When Li₂ThN₂ in P3̄m1 is calculated with DFT (r2SCAN), the mean electron mass is 0.98 electron masses.
When Mg₂Ga₃AlN₄ in P3m1 is calculated with DFT (r2SCAN), the mean electron mass is 0.48 electron masses.